DFT results

CuAsTe in Pnma / vdW-DF3-opt2 / total magnetic moment per atom 0.00 μB/atom